Simulation summary

Calculations on a H atom occupying an As lattice site in luzonite-type Ga0.75Al0.25As (chemically ordered alloy) with r2SCAN with HSE06 band edges yield a no-phonon line energy for electron trapping by the defect in charge state +2 of 0.84 eV, a relaxation energy for electron capture in charge state +2 of 0.47 eV, a ⟨ħω⟩ (e⁻ capture, initial q = +2) of 19 meV, a HR factor S, lower limit (e⁻ capture, charge state +2) of 25.4 and a classical ΔEb for nonradiative electron capture at charge +2 of 0.07 eV.
With r2SCAN+rVV10, we obtain for the reaction As-Se + NH3 → As-NH2 + H-Se of one molecule with one As-Se bond in amorphous As2Se3 (at one 2.41 Å bond picked as typical, with the attacked As bonded to 3 Se, and the leaving Se to 2 As at an angle of 94° to the bond) (remark: a learned potential made the glass; a higher saddle may lie on the way) a ZPE correction to the barrier measured from the separated reactants (free gas and empty glass) of -0.05 eV.
Calculations on the recoil ejection of SiF3 from the surface of H-terminated Si(110) (one H per surface Si) after addition of 2.4 HF per nm² (one run with SiF3 recoiling as a unit at an initial 5.433 eV along the outward normal, bound to the surface by 1 Si–Si bond, its Si starting 0.95 Å below the uppermost atom, 1.25 nm² supercell at 0 K) with r2SCAN molecular dynamics yield a restoring force on the SiF3 group at t = 14.8 fs of 2.03 eV/Å, a restoring force on the SiF3 group at t = 31.3 fs of 2.29 eV/Å, a restoring force on the SiF3 group at t = 50.8 fs of 1.95 eV/Å, a restoring force on the SiF3 group at t = 73.3 fs of 1.81 eV/Å and a restoring force on the SiF3 group at t = 101.8 fs of 0.89 eV/Å.
Calculations on randomly placed Al atoms on Si sites in NiSi2 (Fm-3m) (2.9 per 100 lattice sites, or 4% of the Si sites) with r2SCAN on PBEsol geometries yield a density of states at the Fermi level of 0.24 states/(eV atom).
Calculations on P on Si's site next to a vacancy of Si in 3C-SiC (F-43m) (3C polytype, charge 0, spin 3/2, about Cs symmetry, nucleus: Si with 4 C at 1.84 to 1.90 Å, 3.72 Å from the atom with the most spin, mean of 2 alike) with PBEsol on HSE06 geometries yield a ∫(ρ↑ − ρ↓) dV over the atom's Voronoi cell of 0.013 electrons.
Calculations on γ-InSe (R3m) with Br on 6.25% of the Se sites (1.1×10²¹ cm⁻³) (bulk layered crystal, periodic array of neutral dopants, site beside 3 In (in its layer's upper half, along z), at the undoped r2SCAN+rVV10 lattice, site symmetry 3m, no spin-orbit coupling) with TASK on r2SCAN+rVV10 geometries (remark: not checked against measurements; another form is close in energy, and other methods may prefer it; its carriers are neither clearly free nor bound) yield a magnetic moment per impurity atom of 0.99 μ_B, a Br magnetic moment of 0.03 μ_B and a local magnetic moment on the neighbors of Br of 0.14 μ_B.
With rev-vdW-DF2, we obtain for the reaction AlH2(acac)* → AlH(acac)* + H* on Pt(111) (acac: acetylacetonate) (remark: the saddle is mainly another motion than the bond's breaking) a transition-state Al–H bond length for the bond being broken of 1.65 Å, a transition-state imaginary-mode wavenumber with immobile slab atoms, sign dropped of 115 1/cm, a transition-state net Bader charge of the adsorbate of 0.09 e and a ZPVE correction to the forward barrier height of -0.02 eV.
With r2SCAN, we obtain for an O atom (bonded to 2 In and 1 Ga; 2.85 Å from the defect) at interstitial H (charge -1; as a hydroxyl; nearest metals Zn at 2.6 Å, In at 2.6 Å, In at 2.9 Å, In at 2.9 Å and In at 3.0 Å) in amorphous 2:1:2 indium-gallium-zinc oxide (remark: not checked against measurements; a learned potential made the glass; it may ionize in a larger cell; metals trap two of the electrons, and in HSE06 such forms are almost never as stable as charge +1; without the cell's charged background, about 0.2 eV higher per unit of positive charge; with the core hole its sign may differ) an initial-state ΔBE(O 1s) vs. the O mean in the defect-free film of -0.71 eV and an initial-state O 1s core-level binding energy shift relative to the same atom in the defect-free structure of -0.20 eV.
Calculations on gaseous SF3Br (name: bromotrifluorosulfur) with binary-encounter-Bethe (BEB) theory on G0W0 levels//ωB97X-D3(BJ) (remark: this method missed its lab check) yield a maximum total electron ionization cross section σ_max of 10.1 Å².
With ωB97M-V/C-PCM//B3LYP-D4, we obtain for Zn-Te bond breaking by HBr(aq) in ZnTe modeled as a Zn(OH)(H2O)2-TeH cluster (3 more waters included explicitly, 1 mol dm⁻³ etchant with its components already associated, metal first takes up the new ligand) (remark: this method missed its lab check; the change with temperature is unreliable; the metal has fewer neighbors than in many solids, so may react far more easily than its film; the metal may hold too few waters; ωB97M-V's barriers on metals are below measured ones) a lg(k/s⁻¹) per bond from Eyring theory at 80 °C and c(preassociated etchant) = 1 mol/L of 6.4.
Calculations on a Zn atom (bonded to 4 O and 1 H; to 4 O without the defect; 1.79 Å from the defect) at an O vacancy holding one H (charge +1; as H on metal; the missing O was bonded to 1 Ga and 3 Zn; nearest metals Zn at 2.0 Å, Zn at 2.0 Å, Ga at 2.1 Å, Zn at 2.1 Å and Ga at 3.2 Å) in amorphous Ga-Zn oxide (Ga:Zn = 1:1) with r2SCAN (remark: such values missed their lab check; a learned potential made the glass) yield a ⁶⁷Zn quadrupole coupling C_Q (eQV_zz/h) of -16.3 MHz and an EFG tensor asymmetry of 0.57.
With LDA on r2SCAN+rVV10 geometries, we obtain for a free-standing (001) film of 10 cation layers cut from α-PbO2-type (Pbcn) SnO2 (indexed on a 4.7 × 5.7 × 5.2 Å cell, bare) (remark: not checked against measurements) a γ_surf (mean of both faces) of 1.77 J/m^2, a total energy referenced to the bulk rutile structure (space group P42/mnm) of 336.0 meV per cation, an energy of the bulk counterpart above bulk rutile (P42/mnm) of 36.8 meV per cation and an absolute vacuum-level difference between the two surfaces of 0.00 eV.
Calculations on one NO molecule in Si27C18O45H54 model of porous organosilicate glass (SiCOH) with two methyls for every three silicon atoms with transition-state theory on r2SCAN on r2SCAN+rVV10 geometries (remark: not checked against measurements; the glass is a bond-switching model; the search can miss sites where the gas takes an electron or reacts; uncertain by an order of magnitude or more; a real film may be far more permeable; in some cells the top is approximate, as no saddle converged, or a lower path may be missing) yield a log10 of the permeability coefficient in mol/(m·s·Pa) at infinite dilution and 25 °C, median over 5 simulation cells of -13.0, a log10 of the permeability coefficient in mol/(m·s·Pa) at infinite dilution and 200 °C, median over 5 simulation cells of -12.9 and a log10 of the permeability coefficient in mol/(m·s·Pa) at infinite dilution and 400 °C, median over 5 simulation cells of -12.9.
With rev-vdW-DF2, we obtain for the reaction Mo((CH3)3CN)2(N(CH3)2)2* → Mo((CH3)3CN)2(CH3NCH2)(N(CH3)2)* + H* on Si-terminated tetragonal MoSi2(112) precovered with 4.8 CH3 per nm² (slab cell with a surface area of 1.65 nm²) (remark: this method missed its lab check on clean surfaces' barriers; the barrier may be too high, as the path starts above the reactants' lowest state; the surface itself rearranges; the layer rearranges into a higher form than its reference, and a lower one may exist; it binds differently on the clean surface) a change in transition-state energy from the clean surface, with both energies relative to the gas of 3.00 eV.
With r2SCAN on r2SCAN+rVV10 geometries, we obtain for one Ne atom in GeS2 glass (most stable location in one simulation box, center-to-nearest-atom distance in undisturbed glass: 3.36 Å, shortest contact: Ne···Ge 3.40 Å) (remark: not checked against measurements; a learned potential made the glass) an incorporation energy relative to the isolated gas species (negative if bound) of -0.05 eV.
With optB88-vdW//rev-vdW-DF2, we obtain for the reaction cyclo[CH(SiI3)CHCHCHCH]* → cyclo[CH(SiI2)CHCHCHCH]* + I* on Co/Si-terminated CoSi2(110) (remark: the same calculation in rev-vdW-DF2 missed its lab check; DFT didn't follow the whole path) a transition-state energy relative to the adsorbed reactant of 0.46 eV and an ETS − E(gas-phase reactant) of -1.25 eV.